compound; symmetry; case; functional; remark; indium-115 isotropic HFC constant [MHz]; anisotropic ¹¹⁵In hyperfine interaction constant b (A∥ = a + 2b) [MHz]
indium phosphide (InP); -; (V_P–S_P) defect complex, charge +1, spin 1/2, about C1 symmetry, nucleus: In with 3 P at 2.56 to 2.62 Å and 1 In at 3.23 Å, 4.08 Å from the atom with the most spin; DD-PBE0 on HSE06 geometries; "this charge is never the stable one; the isotropic part lacks core polarization"; 950; 35.8
bixbyite In2O3; Ia-3; Ge on In's site next to Mg on In's site, charge +1, spin 1/2, on the In site with 6 O at a mean 2.18 Å and the In site with 6 O at a mean 2.19 Å, about C1 symmetry, nucleus: In with 6 O at 2.11 to 2.29 Å, 2.29 Å from the atom with the most spin; HSE06 hybrid DFT; "a lower, rearranged state exists; the isotropic part lacks core polarization"; -63.3; -2.35
IGZO (InGaZnO₄); P2/m, monoclinic; (Zn_Ga–Li_Zn) defect complex, Ga and Zn ordered in rows, charge +1, spin 3/2, about C1 symmetry, nucleus: In with 6 O at 2.15 to 2.24 Å, 4.45 Å from the atom with the most spin; r2SCAN on HSE06 geometries; the isotropic part lacks core polarization; -26.5; 0.41
monoclinic gallium oxide; -; (In_Ga–Fe_Ga) defect complex, charge 0, spin 5/2, on the Ga site with 6 O at a mean 2.00 Å and the Ga site with 6 O at a mean 2.00 Å, about C1 symmetry, nucleus: In with 6 O at 2.08 to 2.19 Å, part of the defect, 3.1 Å from the atom with the most spin; HSE06 hybrid DFT; the isotropic part lacks core polarization; 6.18; 0.60